Formula; Case; Theory; Remark; Intensity-weighted average harmonic wavenumber [1/cm]
α-cristobalite SiO2(101) surface with 4.9 single silanol groups per nm²; "band of the rock of CH3 bonded to Si (mixed with the antisymmetric Si-C stretch of CH3 bonded to Si; the 2nd highest in wavenumber of 3 such; 2 modes per cell) at the reacting site before the step O-SiMe3* + AlMe3 → O-AlMe2* + SiMe4 (earlier: SiMe3(NMe2) binds at O-H and loses NMe2 as HNMe2), in-plane cell area of 1.6 nm²"; PBEsol; such values missed their lab check in r2SCAN+rVV10; 740